clean Si(001)-(2×1) surface, band of the Ge-B stretch of BH2 bonded to two Ge (mixed with the skeletal bend at Ge bonded to B, Ge and two Si; the lower in wavenumber of 2 such; one mode per cell) at the reacting site after the step BH3(g) → BH2* + H* (at the two atoms of one dimer (bare Ge and bare Ge)), slab model with a cell area of 2.4 nm²
functional: rev-vdW-DF2
remark: the product may have lower forms
harmonic wavenumber: 327 cm-1

α-cristobalite SiO2(101) with 4.9 single silanols per nm², band of the wag of CH2 bonded to C and N (mixed with the umbrella of CH3 bonded to C; 3 modes per cell) at the reacting site after the step O-H* + Hf(NEtMe)4 → O-Hf(NEtMe)3* + HNEtMe, 1.6 nm² cell
functional: r2SCAN+rVV10
remark: such values missed their lab check in r2SCAN+rVV10; the product may have lower forms
harmonic wavenumber (intensity-weighted mean): 1374 cm-1

β-N4Si3, C dopant on a Si site adjacent to a Ge dopant on a Si site, charge 0, Cs symmetry, local vibrational mode: the 2nd highest of 4, in a phonon gap
functional: PBEsol at r2SCAN's lattice
remark: its lab check passed, but had no case like this
harmonic wavenumber: 813 cm-1

gaseous GaFI⁻, singlet, anion of: fluoroiodogallium
functional: ωB97X-D3(BJ)
harmonic wavenumber (mode 1 of 3 in ascending order): 108 cm-1
harmonic wavenumber (mode 2 of 3 in ascending order): 165 cm-1
harmonic wavenumber (mode 3 of 3 in ascending order): 517 cm-1

gaseous BBr2, name: boron dibromide
functional: ωB97X-D3(BJ)
harmonic wavenumber (mode 1 of 3 in ascending order): 175 cm-1
harmonic wavenumber (mode 2 of 3 in ascending order): 572 cm-1
harmonic wavenumber (mode 3 of 3 in ascending order): 879 cm-1

sapphire (Al2O3), Y dopant on an Al site adjacent to a H interstitial defect, charge +1, C1 symmetry, local vibrational mode: the 2nd highest of 3, a bend or wag of H across its bond to O
functional: HSE06 at r2SCAN's lattice
harmonic wavenumber: 1256 cm-1

Ge(100)-(2×1), with one OH and one H on each dimer, and every OH on the same side of the row, band of the O-H stretch of OH bonded to Ge (4 modes per cell) at the reacting site before the step O-H* + SiMe3(NMe2) → O-SiMe3* + HNMe2, 1.3 nm² cell
functional: rev-vdW-DF2
harmonic wavenumber (intensity-weighted mean): 3622 cm-1

bilayer-stepped 4H-SiC(000-1) surface covered with adsorbed hydrogen, band of the bend of SiH bonded to three C (4 modes per cell) at the reacting site before the step H* + H* → H2(g) (at two neighbouring atoms of a step's edge (Si-H and Si-H); with very narrow terraces), slab model with a cell area of 2.6 nm²
functional: rev-vdW-DF2
remark: less sure, as it couples to atoms that were held
harmonic wavenumber (intensity-weighted mean): 778 cm-1

gaseous TaO(OH)⁺, doublet, cation of: hydroxooxotantalum
functional: ωB97X-D3(BJ)
harmonic wavenumber (mode 1 of 6 in ascending order): 270 cm-1
harmonic wavenumber (mode 2 of 6 in ascending order): 574 cm-1
harmonic wavenumber (mode 3 of 6 in ascending order): 583 cm-1
harmonic wavenumber (mode 4 of 6 in ascending order): 834 cm-1
harmonic wavenumber (mode 5 of 6 in ascending order): 1103 cm-1
harmonic wavenumber (mode 6 of 6 in ascending order): 3830 cm-1

wurtzite GaN [P63mc], vacancy of Ga next to interstitial H, charge -2, Cs symmetry, local vibrational mode: the 2nd highest of 4, a bend or wag of H across its bond to N
functional: RPBE at r2SCAN's lattice
harmonic wavenumber: 1020 cm-1

CuAu-I ordered In0.5Ga0.5As, H interstitial defect, In and Ga in alternate (001) planes (the real alloy is mostly random), charge +1, Cs symmetry, local vibrational mode: the highest of 3, mainly a stretch of As-H
functional: RPBE at r2SCAN's lattice
remark: rough, as the stretch pulls hard on its neighbours
harmonic wavenumber (64-site cell, one k-point): 1970 cm-1

monoclinic Ga2O3, Al dopant on a Ga site adjacent to a H interstitial defect, charge +1, at a 6-fold site of Ga, Cs symmetry, local vibrational mode: the highest of 2, mainly a stretch of O-H
functional: DFT (r2SCAN)
harmonic wavenumber: 3609 cm-1
harmonic wavenumber (D in place of the defect's H): 2624 cm-1
harmonic wavenumber (¹⁸O in place of ¹⁶O at an O 0.97 Å from the defect's H): 3597 cm-1

hydroxylated monoclinic HfO2(-111) with terminal and bridging OH densities of 2.3 and 2.3 nm⁻² respectively, band of the bend of OH bonded to two Hf (the lower in wavenumber of 2 such; one mode per cell) at the reacting site after the step O-H* + O-HfCl3* → (O)2HfCl2* + HCl (earlier: HfCl4 binds at O-H and loses Cl as HCl), slab model with a cell area of 1.3 nm²
functional: rev-vdW-DF2
remark: such values missed their lab check in r2SCAN+rVV10; the product may have lower forms
harmonic wavenumber: 914 cm-1

clean Si0.25Ge0.75(001)-2×1, band of the antisymmetric deformation of SiH3 bonded to Si (2 modes per cell) at the reacting site after the step SiH4(g) → SiH3* + H* (at the two atoms of one dimer (bare Si and bare Si)), slab model with a cell area of 2.5 nm²
functional: rev-vdW-DF2
remark: the product may have lower forms
harmonic wavenumber (intensity-weighted mean): 902 cm-1

HfSiO4 [I41/amd], interstitial H, charge +1, C1 symmetry, local vibrational mode: the 3rd highest of 4, a bend or wag of H across its bond to O, in a phonon gap
functional: DFT (r2SCAN)
remark: its lab check passed, but had no case like this
harmonic wavenumber: 817 cm-1
harmonic wavenumber (¹⁸O in place of ¹⁶O at an O 1.00 Å from the defect's H): 812 cm-1